[SevenNet-0 (machine-learned potential)] AuAgBa2Sb2 (space group Pc, no. 7), uniaxial strain ∥ [100]: -0.5% (remark: without LO-TO splitting): highest optical phonon frequency at Γ = 133 cm^-1
[r2SCAN] Au5Pt (space group C2/m, no. 12), pressurized to 12 GPa (remark: without LO-TO splitting): highest optical phonon frequency at Γ = 182 cm^-1